compound & space group & functional & largest spin moment on one atom [μB] \\
\hline
Pu$_{2}$O$_{2}$Te & P-3m1, #164 & r2SCAN meta-GGA & 4.988 \\